Relaxed structures from a DFT study of the reaction Ru(Me-amd)2(CO)2* + O* → Ru(CH3NC(CH3)NCH2)(Me-amd)(CO)2* + OH* on Ru(10-15) precovered with 5.9 O per nm²

They can include metastable forms and reference structures, such as a clean host or a free molecule. Learned potentials proposed many of the starting structures, and made any amorphous part.

A slab (O10Ru100), relaxed in rev-vdW-DF2 with the first 50 atoms held:
110
Lattice="14.2115 0 0 -6.4626 11.9131 0 0 0 25" pbc="T T F"
Ru 7.378 0.919 6
Ru 6.086 3.301 6
Ru 4.793 5.684 6
Ru 3.501 8.067 6
Ru 2.208 10.449 6
Ru 0.273 0.148 6.134
Ru -1.02 2.53 6.134
Ru -2.312 4.913 6.134
Ru -3.605 7.296 6.134
Ru -4.897 9.678 6.134
Ru 4.793 1.058 6.803
Ru 3.501 3.441 6.803
Ru 2.208 5.824 6.803
Ru 0.916 8.206 6.803
Ru -0.377 10.589 6.803
Ru 11.899 0.287 6.937
Ru 10.607 2.67 6.937
Ru 9.314 5.053 6.937
Ru 8.022 7.435 6.937
Ru 6.729 9.818 6.937
Ru 2.208 1.198 7.607
Ru 0.916 3.581 7.607
Ru -0.377 5.963 7.607
Ru -1.669 8.346 7.607
Ru -2.962 10.729 7.607
Ru 9.314 0.427 7.741
Ru 8.022 2.81 7.741
Ru 6.729 5.192 7.741
Ru 5.437 7.575 7.741
Ru 4.144 9.957 7.741
Ru -0.377 1.338 8.411
Ru -1.669 3.72 8.411
Ru -2.962 6.103 8.411
Ru -4.254 8.485 8.411
Ru -5.547 10.868 8.411
Ru 6.729 0.567 8.544
Ru 5.437 2.949 8.544
Ru 4.144 5.332 8.544
Ru 2.852 7.714 8.544
Ru 1.559 10.097 8.544
Ru 11.25 1.477 9.214
Ru 9.957 3.86 9.214
Ru 8.665 6.242 9.214
Ru 7.372 8.625 9.214
Ru 6.08 11.008 9.214
Ru 4.144 0.706 9.348
Ru 2.852 3.089 9.348
Ru 1.559 5.471 9.348
Ru 0.267 7.854 9.348
Ru -1.026 10.237 9.348
Ru 8.675 1.628 9.998
Ru 7.382 3.997 10.008
Ru 6.079 6.385 9.994
Ru 4.803 8.771 10.034
Ru 3.5 11.152 10.009
Ru 1.546 0.834 10.095
Ru 0.274 3.233 10.149
Ru -1.003 5.596 10.137
Ru -2.334 8.003 10.119
Ru -3.597 10.358 10.147
Ru 6.079 1.761 10.797
Ru 4.779 4.115 10.795
Ru 3.479 6.504 10.803
Ru 2.171 8.903 10.803
Ru 0.884 11.294 10.808
Ru 13.145 0.969 10.904
Ru 11.877 3.363 10.914
Ru 10.599 5.728 10.929
Ru 9.283 8.13 10.918
Ru 7.99 10.499 10.942
Ru 2.175 4.305 11.613
Ru 0.925 6.634 11.628
Ru -0.356 9.063 11.646
Ru 10.608 1.152 11.725
Ru 3.511 1.91 11.681
Ru 9.306 3.516 11.726
Ru 8.023 5.851 11.718
Ru -1.667 11.42 11.668
Ru 6.75 8.231 11.83
Ru 5.389 10.693 11.827
Ru -1.69 6.742 12.348
Ru -4.268 11.555 12.344
Ru 0.87 1.972 12.364
Ru -0.382 4.411 12.388
Ru 7.985 1.276 12.471
Ru 6.702 3.633 12.472
Ru 5.414 6.088 12.462
Ru -3.088 9.217 12.474
Ru 2.895 10.754 12.462
Ru 4.188 8.448 12.621
Ru 12.587 2.124 13.121
Ru 11.213 4.644 13.138
Ru 9.918 6.809 13.143
Ru 5.558 1.454 13.242
Ru 8.625 9.434 13.238
Ru 7.363 11.706 13.211
Ru 4.263 3.823 13.315
O -1.402 8.445 13.252
Ru 0.353 11.048 13.315
O 2.489 1.345 13.366
Ru 2.841 6.201 13.373
Ru 1.646 8.516 13.376
O 5.833 7.698 13.579
O 4.465 10.226 13.591
O -1.392 3.863 14.053
O -4.062 8.47 14.136
O 3.408 4.752 14.619
O 0.745 9.824 14.593
O 7.77 10.508 14.59
O 1.908 7.188 14.705
